We ran r²SCAN on Tl3Zr on amorphous SiO2 (remark: a learned potential made the glass) and found that its EWF is 3.763 eV, its work function of the metal surface exposed by separating the interface is 3.720 eV and its unrelaxed work of separation is 0.074 J m-2. We ran r²SCAN on TaTi on amorphous SiO2 (remark: a learned potential made the glass) and found that its EWF is 3.906 eV and its work function of the metal surface exposed by separating the interface is 3.587 eV. When crystalline Cd3Al on amorphous Al2O3 is calculated with r²SCAN (remark: a learned potential made the glass; this method failed its lab check), the EWF is 3.582 eV. We ran r²SCAN on crystalline VWC2 on amorphous HfO2 with 4.5 O/nm² between them (remark: a learned potential made the glass; this method failed its lab check) and found that its EWF is 4.180 eV.